PBEsol on r2SCAN+rVV10 geometries predicts that a free-standing (101) slab of tetragonal (P42/nmc) Hf$_{0.5}$Zr$_{0.5}$O$_{2}$ with 6 cation layers (indexed on a 3.6 × 3.6 × 5.2 Å cell, Hf and Zr in alternate planes, bare, 2 In for Hf and 1 O vacancy per 45 Å² cell, dopants in the second cation layer) (remark: not checked against measurements; the doped film is only metastable) has a solution energy (taking up bixbyite In2O3 and giving off monoclinic HfO2) of 0.159 eV per In and a change on doping in the vacuum-level step (face near the dopants minus far face) of -0.88 eV.